Within PBEsol+U, TiGeO4 (I-4m2) (-2.4% biaxial strain in the (110) plane) is found to have an energy relative to the unstrained cell of 10.60 meV/atom and a mean in-plane stress, positive in tension of -6.271 GPa.

CGeSi$_6$ (R3m, rhombohedral) (at 5 gigapascals) was studied in DFT-r2SCAN, where its lattice constant a equals 3.652 Å, its lattice constant c equals 36.06 Å, its density equals 3.029 g/cm³, its mean distance to the nearest neighbour equals 2.165 Å, its shortest distance from Ge to its first shell of neighbours equals 2.191 Å and its longest distance from Ge to its first shell of neighbours equals 2.366 Å.

Within MACE-MPA-0 (machine-learned potential), Al$_2$In$_4$NP$_5$ (Pm, monoclinic) (remark: without LO-TO splitting) is found to have a highest zone-center phonon frequency of 452 cm⁻¹.

Within DFT-r2SCAN, Au$_2$BaO$_2$ (I4$_1$/amd, tetragonal) is found to have a mean electron effective mass of 0.34 electron masses.

Within DFT-PBEsol, AuLaSe$_2$ (Pnnm, orthorhombic) ((010) biaxial strain, ε = -1.5%) is found to have a volume of 27.0 Å³ per atom.

Within SevenNet-0 (machine-learned potential), O$_6$RuSr$_2$Tl (Fm-3m, cubic) (remark: not the ground state; without LO-TO splitting) is found to have a highest zone-center phonon frequency of 716 cm⁻¹.

Within PET-MAD-S 1.6+D3(BJ) (machine-learned potential), ordered In$_{0.5}$Al$_{0.5}$P$_{0.25}$As$_{0.75}$ (P-4m2, tetragonal) ((110) biaxial strain, ε = -1%) is found to have a volume of 24.3 Å³ per atom.

half-Heusler AlLiSn was studied in DFT (LDA) (remark: doubtful: the gap is so narrow that the bands may be crossed or inverted), where its calculated band gap equals 0.05 eV.

Within DFT-PBEsol, InPd$_3$ (Pm-3m, cubic) (under uniaxial strain of +1.6% in the [110] direction, other dimensions fixed) is found to have a lowest optical phonon at the zone centre (negative if imaginary) of 117.5 cm⁻¹.

Within PET-MAD-S 1.6 (machine-learned potential), ordered Sn$_{0.375}$Si$_{0.625}$ (R3m, rhombohedral) is found to have a volume of 25.1 Å³ per atom.

As$_2$BGa (P3m1, trigonal) ((0001) biaxial strain, ε = +2.4%) was studied in PET-OMAD-S+D3(BJ) (machine-learned potential), where its volume equals 18.1 Å³ per atom.

LaScZn$_2$ (Fm-3m, cubic) was studied in PBEsol+SOC, where its mean Fermi velocity equals 2.571 10⁵ m/s.